Simulation summary

Q: What does DFT-LDA give for the (100) surface of Hf5ScN4 (C2/m)?
A: The WF is 3.66 eV.

Q: What does r2SCAN+rVV10 give for Hf4CaSe8 (R-3m)?
A: The modulus of rigidity is 32 GPa and the Young's modulus is 77 GPa.

Q: What does r²SCAN give for the (10-17) surface of AuCu6 (R-3m) (remark: on (10−17), next to Cu)?
A: The H2O dissociation barrier relative to the adsorbed molecule at the r2SCAN level is 0.95 eV, the activation barrier E_a for dissociative adsorption of H2O(g) calculated with the r2SCAN functional is 0.53 eV, the E_ads(dissociated H2O, adjacent fragments, r2SCAN) is -0.49 eV and the H2O dissociation TS energy (r2SCAN) is 0.525 eV.

Task: estimate the r²SCAN result for strontium zirconium selenide (SrZrSe3) (Pnma).
Answer: magnetization M 0.00 μB/atom

Q: What does r²SCAN give for W2TiO8 (C2/m)?
A: The wavenumber of the highest vibrational mode at the Brillouin zone center with TO–LO splitting is 1035 cm^-1.

Q: What does r2SCAN+rVV10 give for CsGaS2-mC16 (C2/c)?
A: The density ρ is 3.67 g cm⁻³, the E_hull (compound itself excluded from the hull) is 26 meV/atom and the E_coh is 3.75 eV atom⁻¹.

Q: What does r²SCAN give for the (10-1) surface of GaZnBaF7 (P2_1/c) (remark: perhaps lowered by a distortion)?
A: The surface energy is 0.55 J m-2.

Task: estimate the r²SCAN result for Heusler GaVNi2.
Answer: modulus of rigidity 47 GPa and Young's modulus 132 GPa

Q: What does r²SCAN give for Nb2Hf2C3 (C2/m)?
A: The density ρ is 10.24 g cm⁻³, the E_hull (compound itself excluded from the hull) is 20 meV/atom and the DOS(E_F) is 0.30 per eV per atom.

Q: What does r2SCAN+rVV10 give for Al2GaSb3 (Cc)?
A: The bulk elastic modulus is 57 GPa.

Task: estimate the r2SCAN+rVV10 result for Cs2SiSe4 (C2/m).
Answer: density ρ 4.14 g cm⁻³, E_hull (compound itself excluded from the hull) -26 meV/atom and E_coh 3.50 eV atom⁻¹

Q: What does HSE give for ordered Mg0.5Hg0.25Zn0.25Te (I-42m)?
A: The theoretical bandgap is 1.85 eV.